Computed values

With r2SCAN, we obtain for a Zn atom (bonded to 4 O; 3.42 Å from the defect) at interstitial H (charge -1; as H on metal; nearest metals Zn at 1.6 Å, In at 2.0 Å, Ga at 2.9 Å, Ga at 3.1 Å and In at 3.3 Å) in low-density amorphous structure of InGaZnO₄ at 5.24 grams per cubic centimetre (remark: such values missed their lab check; a learned potential made the glass; usually not the lowest form at this charge) an electric quadrupole interaction constant C_Q(⁶⁷Zn) of 18.2 MHz and a η (EFG) of 0.37.